First-principles data

compound & space group & system & method & result \\
\hline
Co5 Ir2 Ni3 & P3m1 & on the lattice of Ru3Ir2Co5 & vdW-DF-cx & density of states within about 0.2 eV of the Fermi level 1.341 states/eV per atom; spin polarisation near the Fermi level -34.72 %; largest spin moment on one atom 1.723 μB \\
Cu1 Fe1 Pt6 & P4/mmm & - & DFT (LDA) & volume 13.9 Å³/atom \\